Task: estimate the PET-MAD (a learned potential) result for the S-doped Cu Σ9(114) grain boundary (small-volume substitutional site).
Answer: segregation energy per defect 0.261 eV, boundary energy 0.839 J/m² and excess volume 0.877 Å